Simulation summary

PBE run on AlWCN [P3m1], (11-20) surface, 7.8 Å film finished: ⟨d_NN⟩ = 1.928 angstrom, slab thickness d between the centres of the outermost atoms = 6.543 angstrom, shortest nearest-neighbor distance = 1.834 angstrom
HSE06 run on HfO8Ti2Zr [No. 25], neutral hafnium on the titanium site (site 2 of 2), 24 atoms/cell finished: theoretical widest gap in the density of states around E_F = 3.671 eV, theoretical occupied-unoccupied gap = 3.671 eV
PBE run on GeMg2O6Si [No. 146], neutral silicon on the germanium site, 40-atom cell, μ_i = μ_i(pure element) finished: formation enthalpy = -2.86 eV
r2SCAN+D3(BJ) run on MoS6VW [No. 8], two-dimensional crystal, 1 ML finished: cleavage energy E_cl = 0.49 J/m2
PBE run on CdLi2Mg (110) surface [No. 225], 7.1 Å slab finished: ⟨d_NN⟩ = 2.844 angstrom, slab thickness d between the centres of the outermost atoms = 5.036 angstrom, shortest nearest-neighbor distance = 2.792 angstrom
HSE06@PBE run on Ga5As4Sb [Cm], (010) surface, 6.1 Å film finished: conduction band minimum below the vacuum level = 4.54 eV
HSE06@PBE run on quartz (O2Si) [No. 154], (0001) surface plane, 5.5 Å slab finished: conduction band minimum below the vacuum level = 4.21 eV [expt.: O2Si (amorphous): electron affinity 0.9 eV (300 K, approximate)]
LDA run on CaGe2Mn2 (100) surface [No. 139], 7.9 Å slab (remark: doubtful: it includes the strain energy of another functional's geometry) finished: surface energy σ = 1.74 J/m2
LDA run on Pb2S3Sn (001) surface [No. 71], 12.4 Å slab finished: ionization potential = 4.17 eV
HSE06 run on Mg2BrCl3 [C2/m], sheet, 2 layers finished: theoretical min. direct gap = 6.762 eV
r²SCAN run on simple cubic Ge [Pm-3m] finished: electronic density of states near the Fermi level (within about 0.4 eV) = 0.433 states/eV per atom
PBE run on zinc-blende GeSi (110) surface, H-capped slab of thickness 21.5 Å (remark: doubtful: it includes the strain energy of another functional's geometry) finished: γ (relative to bulk and molecular H2) = 0.280 J/m2
PBEsol run on HfFeGe [P-62m], (10-10) surface, 5.6 Å film finished: surface energy σ = 2.59 J/m2
SevenNet-l3i5+D3(BJ) (machine-learned potential) run on AlInO3 [No. 161] finished: B_0 = 174 GPa
optB88-vdW run on Ru2Al3 [I4/mmm], neutral Al-on-Ru antisite, 25-atom cell, Al-rich (remark: doubtful: it includes the strain energy of another functional's geometry) finished: formation enthalpy = 0.10 eV
r²SCAN run on Ag2Cu2Al [I4mm], (110) surface, 4.2 Å film finished: electronic density of states near the Fermi level (within about 0.2 eV) = 0.456 states/eV per atom
PET-OMat-S (machine-learned potential) run on BiNb6Sb [No. 200] finished: cell volume per atom = 19.2 Å³ per atom
rVV10 run on Li2NbO6Ta [No. 146], neutral interstitial lithium, 40 atoms/cell (remark: doubtful) finished: total magnetization of the cell = 0.077 μB, maximum spin magnetic moment on a single atom = 0.020 μB
LDA run on CrSiTe3 [R-3], sheet, 1 layer finished: maximum spin magnetic moment on a single atom = 3.502 μB
PBEsol run on AlFeMo [No. 107] finished: electronic density of states near the Fermi level (within about 0.2 eV) = 0.729 states/eV per atom, average v_F = 2.927 10⁵ m/s, Hill shear modulus = 114.0 GPa, VRH-averaged elastic modulus E = 290.9 GPa, elastic tensor component C11 = 348.9 GPa, elastic tensor component C12 = 126.4 GPa
PBE run on Ca3Hg2, (100) thin film, thickness ≈ 8 Å (remark: doubtful) finished: electronic density of states near the Fermi level (within about 0.2 eV) = 0.697 states/eV per atom
LDA run on AlAs2Bi2Ga3 [No. 156], neutral gallium vacancy (site 2 of 3), 32-atom cell, μ_i = μ_i(pure element) (remark: doubtful: it includes the strain energy of another functional's geometry) finished: formation enthalpy = 1.66 eV
r²SCAN run on delta-H2Ti (111) surface [No. 225], 5.1 Å slab finished: work function φ = 4.12 eV
HSE03 run on AlAs2GaIn4P4 [No. 3] finished: theoretical widest gap in the density of states around E_F = 1.373 eV, theoretical occupied-unoccupied gap = 1.373 eV